First-principles data

monoclinic ZnAu₂F₈ (P2₁/c, #14)
functional: r²SCAN
rms displacement at 298 K (Zn, a): 0.102 Å
rms displacement at 298 K (Zn, b): 0.129 Å
rms displacement at 298 K (Zn, c): 0.104 Å
rms displacement at 298 K (Au, a): 0.104 Å
rms displacement at 298 K (Au, b): 0.113 Å
rms displacement at 298 K (Au, c): 0.104 Å

orthorhombic NaHgPO₄ (Cmcm, #63), at T = 300 K
functional: r²SCAN
median speed (heat carriers along the best direction): 3.7 km/s
median lifetime (heat carriers along the best direction): 3.7 ps

tetragonal lithium hexafluorostannate (Li₂SnF₆) (P4₂/mnm, #136), at T = 300 K
functional: r²SCAN
lattice thermal conductivity (a): 2.9 W/(m K)
lattice thermal conductivity (b): 2.9 W/(m K)
lattice thermal conductivity (c): 2.1 W/(m K)

triclinic Ca₂Mo₃O₈ (P1̄, #2), at T = 600 K
functional: r2SCAN+U
frequency below which heat is carried (50%): 70 cm-1
frequency below which heat is carried (90%): 206 cm-1